r2SCAN predicts that monoclinic Ca3Zn2Sn4 (space group C2/m, #12) has an imaginary dielectric function ε2 (interband only) at 0.5 eV of 11, an imaginary dielectric function ε2 (interband only) at 0.75 eV of 10, an imaginary dielectric function ε2 (interband only) at 1 eV of 14, an imaginary dielectric function ε2 (interband only) at 1.25 eV of 19, an imaginary dielectric function ε2 (interband only) at 1.5 eV of 20 and an imaginary dielectric function ε2 (interband only) at 2 eV of 25.
r2SCAN gives monoclinic RhPd2Sb4 (space group C2/m, #12) an imaginary dielectric function ε2 (interband only) at 3 eV of 14 and an imaginary dielectric function ε2 (interband only) at 5 eV of 6.4.
r2SCAN predicts that monoclinic La2C2Cl (space group C2/c, #15) has an imaginary dielectric function ε2 (interband only) at 3 eV of 4.1 and an imaginary dielectric function ε2 (interband only) at 5 eV of 3.3.
r2SCAN+rVV10 predicts that rhombohedral Y4C2Te (space group R-3m, #166) has an imaginary dielectric function ε2 (interband only) at 0.5 eV of 15, an imaginary dielectric function ε2 (interband only) at 0.75 eV of 7.3, an imaginary dielectric function ε2 (interband only) at 1 eV of 4.5, an imaginary dielectric function ε2 (interband only) at 1.25 eV of 5.1, an imaginary dielectric function ε2 (interband only) at 1.5 eV of 5.4 and an imaginary dielectric function ε2 (interband only) at 2 eV of 8.5.
r2SCAN predicts that tetragonal Ca2CuIn8 (space group P4/mmm, #123) has an imaginary dielectric function ε2 (interband only) at 0.5 eV of 110, an imaginary dielectric function ε2 (interband only) at 0.75 eV of 83, an imaginary dielectric function ε2 (interband only) at 1 eV of 49, an imaginary dielectric function ε2 (interband only) at 1.25 eV of 44, an imaginary dielectric function ε2 (interband only) at 1.5 eV of 41 and an imaginary dielectric function ε2 (interband only) at 2 eV of 18.
r2SCAN gives tetragonal ScIr2Zn (space group P4/mmm, #123) an imaginary dielectric function ε2 (interband only) at 0.5 eV of 47, an imaginary dielectric function ε2 (interband only) at 0.75 eV of 24, an imaginary dielectric function ε2 (interband only) at 1 eV of 28, an imaginary dielectric function ε2 (interband only) at 1.25 eV of 47, an imaginary dielectric function ε2 (interband only) at 1.5 eV of 40 and an imaginary dielectric function ε2 (interband only) at 2 eV of 21.
r2SCAN gives tetragonal SrMg6Ag2 (space group P4/mmm, #123) an imaginary dielectric function ε2 (interband only) at 3 eV of 2.7 and an imaginary dielectric function ε2 (interband only) at 5 eV of 1.1.
r2SCAN predicts that monoclinic PtIn2 (space group C2/m, #12) has an imaginary dielectric function ε2 (interband only) at 3 eV of 14 and an imaginary dielectric function ε2 (interband only) at 5 eV of 6.8.